Computed values

(110) KBaSb surface (F$\bar{4}$3m), 11.5 Å thick layer
functional: DFT (r2SCAN)
ionization energy: 3.09 eV

Mg$_{5}$Al$_{9}$ (R$\bar{3}$m), neutral Mg$_{\mathrm{Al}}$ center (site 2 of 3), 56-atom supercell
functional: DFT (r2SCAN)
mean outward shift of the defect site's first shell of neighbours: 0.067 Å
largest shift of a host atom: 0.191 Å

Pt$_{2}$Si$_{3}$ (P6$_{3}$/mmc)
functional: DFT (LDA)
density of states within about 0.4 eV of the Fermi level: 0.284 states/eV per atom

Ga$_{4}$S$_{3}$Te$_{3}$ (Cm)
functional: r2SCAN+D3(BJ)+SOC
density of states within about 0.2 eV of the Fermi level: 0.187 states/eV per atom

SrWO4 (C2/c), Re substituting for W, 1 in 4
functional: hybrid DFT (HSE06)
calculated widest gap near the Fermi level: 3.208 eV
calculated gap between filled and empty levels: 2.089 eV
net spin moment of the cell: 1 μB
largest spin moment on one atom: 0.427 μB

(100) anti-B-sesquioxide-type Mg$_{3}$N$_{2}$ surface, 15.3 Å thick layer
functional: hybrid DFT (HSE06)
ionization energy: 4.65 eV

(100) NbMo surface (P4/nmm), 4.5 Å thick layer
functional: WC
remark: doubtful: it includes the strain energy of another functional's geometry
surface energy: 2.71 J/m2

Ba$_{2}$Au$_{4}$Sn$_{3}$Sb (C222)
functional: DFT-PBEsol
density of states within about 0.4 eV of the Fermi level: 0.451 states/eV per atom

ScNiSn (Pnma)
functional: HSE12
calculated band gap: 0.00 eV

Pb$_{5}$CdS$_{6}$ (P$\bar{3}$m1)
functional: PET-MAD-S 1.6 (machine-learned potential)
remark: without LO-TO splitting
highest zone-center phonon frequency: 258 cm-1

(100) K$_{2}$CdSnS$_{4}$ surface (C2), 7.1 Å thick layer
functional: DFT-PBEsol
ionization energy: 5.67 eV

La$_{3}$Co (Pnma)
functional: SevenNet-l3i5 (machine-learned potential)
volume: 29.9 Å³/atom